Formula	System	Theory	Remark	Result
amorphous HfO2 with 6.7 OH per nm²	reaction [C4H9S]* + Y(MeCp)3 → MeCp* + [C4H9S]Y(MeCp)2 (Y(MeCp)3 = tris(methylcyclopentadienyl)yttrium) at a full inhibitor layer of butanethiol (bound by BuSH + OH* → C4H9S* + H2O; 3.3 per nm²), 1.19 nm² cell	r²SCAN+rVV10	not checked against measurements; from a constrained structure, not a true saddle; one patch of a glass that a learned potential made	transition-state energy (relative to the separated reactants) 0.36 eV
AlN(0001), with NH2 on three in four of the top Al atoms and NH3 on the rest, carrying the product of Mo(C6H6)2 → Mo(C6H6)* + C6H6	reaction Mo(C6H6)* + H2 → Mo(H2)* + C6H6 (with the co-reactant's H-H bond parted), cell footprint 1.00 nm², gas pressure set to 10 Pa	transition-state theory on r²SCAN+rVV10	not checked against measurements; a lower path may exist; from a constrained structure, not a true saddle; its electronic state is in doubt; the polar slab has an unscreened field; the precursor's own reaction is doubtful; with estimated vibrations	Arrhenius activation energy of the reaction from the adsorbed state (250 °C) 1.16 eV; log10 of the prefactor of the reaction from the adsorbed state in s⁻¹ (250 °C) 10.0; log10 of the rate constant of the reaction from the adsorbed state in s⁻¹ (250 °C) -1.2; log10 of the reaction probability per collision (250 °C) -12.9
clean Cu(111) surface	reaction [C6H13S]* + Ru(tmm)(CO)3 → [C6H13S]Ru(tmm)(CO)2* + CO (Ru(tmm)(CO)3 = tricarbonyl(trimethylenemethane)ruthenium) at a full inhibitor layer of hexanethiol (bound by HexSH → C6H13S* + ½ H2; 6.1 per nm²), less one molecule per cell,, cell footprint 1.48 nm², gas pressure set to 10 Pa	transition-state theory on rev-vdW-DF2//r²SCAN+rVV10	not checked against measurements; a structure isn't fully relaxed; from a constrained structure, not a true saddle; the final products' energy is unknown; with estimated vibrations	log10 of the net rate per site in s⁻¹, ignoring competing reactions (150 °C) -38.6; log10 of the net rate per site in s⁻¹, ignoring competing reactions (250 °C) -31.4; log10 of the net rate per site in s⁻¹, ignoring competing reactions (350 °C) -26.5
model Ru native oxide: disordered RuO2 overlayer on Ru(0001), 3.8 OH per nm²	reaction [C4H9S]* + MoCl5 → Cl* + [C4H9S]MoCl4 at a full inhibitor layer of butanethiol (bound by BuSH + OH* → C4H9S* + H2O; 3.8 per nm²), 1.57 nm² of surface per supercell	r²SCAN+rVV10	not checked against measurements; an unconfirmed saddle; one patch of a glass that a learned potential made; the adsorbed precursor is ionized, so this holds only at about one per cell	activation barrier (from the adsorbed state) 0.41 eV
clean W(110) surface	reaction [C3H2N2]H* + MoCl5 → [C3H2N2]MoCl4* + HCl at a full inhibitor layer of imidazole (bound by imidazole → C3H3N2* + ½ H2; 6.1 per nm²), cell footprint 1.48 nm², gas pressure set to 10 Pa	transition-state theory on optB88-vdW//r²SCAN+rVV10	not checked against measurements; each molecule is taken to wait as the bound ion; from a constrained structure, not a true saddle; the adsorbed precursor is ionized, so this holds only at about one per cell; with estimated vibrations	Arrhenius activation energy of the reaction from the adsorbed state (400 °C) 2.43 eV; log10 of the rate constant of the reaction from the adsorbed state in s⁻¹ (400 °C) -6.8
amorphous Al2O3 with 7.2 OH/nm²	reaction [C6H5N]H* + InCp → [C6H5N]In* + CpH (InCp = (cyclopentadienyl)indium) at a full inhibitor layer of aniline (bound by aniline + OH* → C6H6N* + H2O; 4.5 per nm²), 1.11 nm² of surface per supercell	optB88-vdW//r²SCAN+rVV10	not checked against measurements; from a constrained structure, not a true saddle; one patch of a glass that a learned potential made; the slab has a lower form	transition-state energy (relative to the separated reactants) 3.46 eV; activation barrier (from the adsorbed state) 3.90 eV
Si(100)-(2×1) surface with one NH2 and one H per dimer and all NH2 groups aligned on one side of the row	reaction N-H* + MoOCl4 → N-MoOCl3* + HCl, 1.18 nm² of surface per supercell	rev-vdW-DF2//r²SCAN+rVV10	r2SCAN+rVV10 missed its lab check on barriers; the path was followed in a higher electronic state	transition-state energy (relative to the separated reactants) -0.70 eV
pristine TiN(100)	tricarbonyl(trimethylenemethane)ruthenium adsorbed on a full inhibitor layer of benzaldehyde (bound by benzaldehyde → benzaldehyde*; 2.2 per nm²), less one molecule per cell,, 1.78 nm² of surface per supercell	rev-vdW-DF2//r²SCAN+rVV10	not checked against measurements	molecular adsorption energy (negative if bound) -0.75 eV
amorphous SiO2 with 4.1 OH/nm²	reaction O-H* + Ru(EtCp)2 → O-Ru(EtCp)* + EtCpH (Ru(EtCp)2 = bis(ethylcyclopentadienyl)ruthenium) at a full inhibitor layer of 1,2,4-triazole (bound by triazole + OH* → C2H2N3* + H2O; 3.4 per nm²), less one molecule per cell,, cell footprint 1.45 nm², gas pressure set to 10 Pa	transition-state theory on r²SCAN+rVV10	not checked against measurements; one patch of a glass that a learned potential made; the slab has a lower form; with estimated vibrations	log10 of the rate constant of desorption of the gaseous product in s⁻¹ (250 °C) 9.3
a-WO3 with 4.1 OH/nm² (W native oxide model)	H2O adsorbed on a full inhibitor layer of ethanol (bound by EtOH + OH* → C2H5O* + H2O; 3.4 per nm²), 1.46 nm² of surface per supercell	transition-state theory on r²SCAN+rVV10	this method missed its lab check on layers' densities and losses; one patch of a glass that a learned potential made	Arrhenius activation energy of molecular desorption (250 °C) 0.51 eV; log10 of the prefactor of molecular desorption in s⁻¹ (250 °C) 16.5; log10 of the rate constant of molecular desorption in s⁻¹ (150 °C) 10.4; log10 of the rate constant of molecular desorption in s⁻¹ (250 °C) 11.6; log10 of the rate constant of molecular desorption in s⁻¹ (350 °C) 12.3; log10 of the rate constant of molecular desorption in s⁻¹ (450 °C) 12.9
amorphous Si3N4 film surface with NH2 and NH site densities of 4.3 and 4.3 nm⁻², respectively	bis(cyclopentadienyl)nickel adsorbed, 1.16 nm² of surface per supercell	transition-state theory on r²SCAN+rVV10	not checked against measurements; one patch of a glass that a learned potential made; the slab has a lower form	Arrhenius activation energy of molecular desorption (250 °C) 0.60 eV; log10 of the prefactor of molecular desorption in s⁻¹ (250 °C) 16.4; log10 of the rate constant of molecular desorption in s⁻¹ (150 °C) 9.1; log10 of the rate constant of molecular desorption in s⁻¹ (250 °C) 10.5; log10 of the rate constant of molecular desorption in s⁻¹ (350 °C) 11.5; log10 of the rate constant of molecular desorption in s⁻¹ (450 °C) 12.1
bare Co(0001)	reaction Ru(tmm)(CO)3 → C7H5O3Ru* + H* (by C-H scission; Ru(tmm)(CO)3 = tricarbonyl(trimethylenemethane)ruthenium) at a full inhibitor layer of trimethoxy(propyl)silane (bound by Si(nPr)(OMe)3 → SiC6H15O3* + ½ H2; 1.4 per nm²), 1.47 nm² cell, gas at 10 Pa	transition-state theory on optB88-vdW//r²SCAN+rVV10	not checked against measurements; from a constrained structure, not a true saddle; the inhibitors move aside, over an unknown barrier; the rate leaves out the wait in a deeper state, so may be far too fast; the top may be a constrained point on the way into the layer; with estimated vibrations	log10 of the net rate per site in s⁻¹, ignoring competing reactions (150 °C) -0.3; log10 of the net rate per site in s⁻¹, ignoring competing reactions (250 °C) -0.4; log10 of the net rate per site in s⁻¹, ignoring competing reactions (350 °C) -0.4
amorphous MoO3 with 4.1 OH/nm² (model of the native oxide on Mo)	reaction O-H* + MoO2Cl2 → O-MoO2Cl* + HCl at a full inhibitor layer of pyridine (bound by pyridine → C5H4N* + H*; 2.0 per nm²), 1.46 nm² of surface per supercell	optB88-vdW//r²SCAN+rVV10	not checked against measurements; a structure isn't fully relaxed; from a constrained structure, not a true saddle; its electronic state is in doubt; one patch of a glass that a learned potential made	activation barrier (from the adsorbed state) 0.74 eV
Si0.5Ge0.5(100) with Si–Ge dimers each carrying OH on the Si and H on the Ge, the OH alternating sides along the row	reaction Ge-H* + Ru(tmm)(CO)3 → Ge-Ru(CO)3(tmm·H)* (Ru(tmm)(CO)3 = tricarbonyl(trimethylenemethane)ruthenium), 1.22 nm² of surface per supercell	r²SCAN+rVV10	not checked against measurements; one random arrangement of the alloy	reaction energy (from the separated reactants to the adsorbed products) -1.05 eV
Cu2O(100) with 5.6 bridging OH per 100 Å² (model for the native oxide on copper)	reaction Ru(cymene)(chd) → C16H21Ru* + H* (by C-H scission, and then H2O leaves to the gas, taking the surface's OH with it; Ru(cymene)(chd) = (1,3-cyclohexadiene)(p-cymene)ruthenium), cell footprint 1.43 nm², gas pressure set to 10 Pa	transition-state theory on r²SCAN+rVV10	this method missed its lab check on sticking probabilities; a lower path may exist; crowded by its periodic images	Arrhenius activation energy of the reaction from the adsorbed state (250 °C) 1.41 eV; log10 of the prefactor of the reaction from the adsorbed state in s⁻¹ (250 °C) 12.5; log10 of the rate constant of the reaction from the adsorbed state in s⁻¹ (250 °C) -1.1
(0001)-oriented wurtzite ZnO with a hydroxyl-terminated surface carrying 5.6 bridged OH groups/nm²	reaction Hf(NMe2)4 → Hf(NMe2)3* + NMe2* (Hf(NMe2)4 = tetrakis(dimethylamido)hafnium) at a full inhibitor layer of (dimethylamino)trimethylsilane (bound by SiMe3(NMe2) + H* → SiC3H9* + C2H7N; 2.8 per nm²), less one molecule per cell,, cell footprint 1.44 nm², gas pressure set to 10 Pa	transition-state theory on rev-vdW-DF2//r²SCAN+rVV10	not checked against measurements; a lower path may exist; a surface atom is drawn up, over an unknown barrier; from a constrained structure, not a true saddle; the polar slab has an unscreened field; the top may be a constrained point on the way into the layer; with estimated vibrations	log10 of the rate constant of the reaction from the adsorbed state in s⁻¹ (250 °C) 0.1